| formula | symmetry | system | theory | remark | calculated decrease in band gap [eV] | valence band edge shift with respect to the perfect crystal [eV] | CBM shift relative to the perfect crystal [eV] |
|---|---|---|---|---|---|---|---|
| GaAs | F-43m, cubic | embedded four-layer slab with hexagonal stacking on (111), for the pair of interfaces, repeat distance 52 Å | TASK on r2SCAN geometries | not checked against measurements; a shift away from the gap comes only from the repetition | 0.024 | 0.041 | 0.016 |